Simulation summary

## Ti2In2O7 [C2/m], +2% biaxial strain in the (001) plane, other dimensions held
B1WC results
calculated band gap: 4.4 eV

## GeBiSbTe4, sheet, +2.4% biaxial strain in its plane
HSE06 hybrid DFT results
calculated band gap: 0.4 eV

## OsCaSrH6 [F-43m]
SCAN results
calculated band gap: 3.1 eV

## CuFeGe [Cmcm]
HSE06 hybrid DFT results
calculated band gap: 0.0 eV

## SnY4Mg3 [R-3m]
HSE06 hybrid DFT results
calculated band gap: 0.0 eV

## HfTi3N2 [Imma]
DFT (PBEsol) results
calculated band gap: 0.0 eV

## Hg6MgSe5Te2 [R3m]
DFT (PBEsol) results
calculated band gap: 0.0 eV

## BaCaSbH [P63mc]
LAK results
calculated band gap: 1.9 eV

## MgTlSbBr6 [P312]
HSE06 hybrid DFT results
calculated band gap: 3.4 eV

## RuCaO4 [I4_1/a]
PBEsol+DMFT results
remark: not the ground state
calculated band gap: 0.3 eV

## In5FeY3 [P-62m]
DFT-LDA results
remark: not the ground state
calculated band gap: 0.0 eV

## AlGaN2 [P3m1], P3m1 order with 38% unlike pairs
LAK results
calculated band gap: 3.6 eV